Computed values

DFT-LDA predicts that CrGe2 (space group I4/mmm) has an elastic Debye temperature of 553.6 K.